AlSe6Br3 [P-1] by r²SCAN+D4 => ΔHf -0.48 eV atom⁻¹
KFeGeO4 [P321] by r²SCAN+U => ΔHf -1.84 eV atom⁻¹
Fe2O3(OH) [P1] by r²SCAN+U => ΔHf -1.32 eV atom⁻¹
Sb [Im-3m] by r²SCAN+rVV10 => ΔHf 0.32 eV atom⁻¹; vs expt.: Sb (amorphous, IV, explosive): formation enthalpy = 2.54 kcal/mol, or 0.11 eV/atom (298 K, relative to crystalline Sb III)